[PBE] dicopper antimonide (#129), -1.5% biaxial strain in the (001) plane: density of states within about 0.2 eV of the Fermi level = 0.320 states/eV per atom, energy relative to the unstrained cell = 3.354 meV/atom, mean in-plane stress, positive in tension = -2.164 GPa